Computed values

bare Ru(0001), C atom (bonded to 3 H and C; one of 4 alike) of intact adsorbed Hf(NEtMe)4, coverage 0.63 per nm² by RPBE ΔSCF on r²SCAN+rVV10 geometries (remark: its lab check passed, but had no case like this) → core-level C 1s binding energy (from the Fermi level, calibrated to one measured line) 284.70 eV